Computed values

r2SCAN meta-GGA gives tetragonal NiPd3S4 (P4_2/m) a shear modulus of 37 GPa and a Young's modulus of 101 GPa.
DFT (PBE) predicts that PrRe4Si2 (Pnnm) (remark: 4f moments left out) has a net magnetization of 0.00 μB per atom.